Computed values

PET-OMat-S (machine-learned potential) predicts that AlInP2 (P-4m2) has a mixing enthalpy with respect to F4̄3m AlP and F4̄3m InP of 10.44 meV atom⁻¹.